Crystal; Symmetry; System; Method; Result
NiFe2; P-3m1; -; RPBE; "density of states within about 0.2 eV of the Fermi level 0.888 states/eV per atom; mean Fermi velocity 3.209 10⁵ m/s; spin polarisation near the Fermi level -61.14 %; largest spin moment on one atom 2.514 μB"
Ga3SeS2; No. 12; +1.6% biaxial strain in the (010) plane; DFT (LDA); calculated smallest direct gap 0.975 eV